r2SCAN meta-GGA predicts that tetragonal (P42/nmc) Hf0.5Zr0.5O2 with Al on 6.25% of the cation sites, Ge on 3.12% of the cation sites and compensating vacancies on 1.56% of the O sites (stress-free, one quasi-random Zr15Hf14Al2GeO63 cell) (remark: not checked against measurements; the tetragonal cell is distorted, and is tetragonal only on average) has a theoretical band gap Eg (counting any defect levels) of 4.46 eV.

HSE06 hybrid DFT gives HfO₂:La,Gd (P21/c monoclinic), La on 6.25% and Gd on 6.25% of cation sites, compensating vacancies on 3.12% of O sites (0 GPa, Hf₂₈La₂Gd₂O₆₂ quasirandom supercell, single configuration) (remark: not checked against measurements; 4f levels left out) a theoretical band gap Eg (counting any defect levels) of 5.08 eV.